Simulation summary

rhombohedral FePd in R-3m was studied in r2SCAN (remark: the magnetic order is undecided), where its highest magnetic moment on any atom equals 3.15 Bohr magnetons, its spontaneous magnetization equals 1.43 T, its magnitude of the spin polarisation of the Fermi-level density of states equals 67 % and its lowest energy among non-FM spin configurations, referenced to FM equals 2.8 meV per magnetic atom. Experiment gives FePd (CuAu (L1_0) type, ordered, P4/mmm) an ordered moment of 2.9 μB (for Fe, extrapolated to 0 K, neutron diffraction and magnetization). Experiment gives FePd (L1_0, P4/mmm) a saturation magnetisation of 1.382 T (298 K).